Simulation summary

At the DFT-PBEsol level, V3B4 [Immm] (+1% uniaxial strain along [100]) shows a density of states within about 0.2 eV of the Fermi level of 0.402 states/eV per atom, an energy relative to the unstrained cell of 1.564 meV/atom and a uniaxial stress, positive in tension of 5.970 GPa. According to DFT-PBEsol, ordered Ba0.5Sr0.5CaSi [Pmn2_1] has a volume of 30.5 Å³/atom. At the DFT-PBEsol level, RuIrNiAl3 [P3m1] shows a resistivity times mean free path, ρλ (in the basal plane) of 13.10 10⁻¹⁶ Ω m², a resistivity times mean free path, ρλ (along c) of 14.56 10⁻¹⁶ Ω m², a Poisson's ratio (Hill average) of 0.316, a longitudinal speed of sound in a polycrystal of 5.944 km/s, a transverse speed of sound in a polycrystal of 3.085 km/s and an elastic Debye temperature of 439.6 K. At the DFT-r2SCAN level, BeHg2Zn2Se5 [I-4m2] (+2.4% uniaxial strain along [100]) (remark: without LO-TO splitting) shows a highest zone-center phonon frequency of 463 cm-1.